ScZr2Pd (Cmcm) by r²SCAN => K_0 96 GPa
LiHf3N4 (#217) by r²SCAN => K_0 212 GPa
Co20Ga3B6 (#225) by r²SCAN => K_0 205 GPa
BaIn4Te7 (#31) by r2SCAN+rVV10 => K_0 18 GPa
NaCd4O4 (#87) by PBEsol => K_0 61 GPa
Li4Au2Te3 (P-3m1) by r2SCAN+D4 => K_0 40 GPa
Sr3Sc4O8 (#166) by r²SCAN => K_0 131 GPa
MgNb2O4 (#58) by r2SCAN+rVV10 => K_0 182 GPa
MnCu3 (#221) by r²SCAN => K_0 136 GPa
TiMoN2 (#166) by r²SCAN => K_0 325 GPa
Ba3MgTe2S3 (#193) by r2SCAN+rVV10 => K_0 34 GPa
Hf3CuBe2Ge3 (P-62m) by r²SCAN => K_0 146 GPa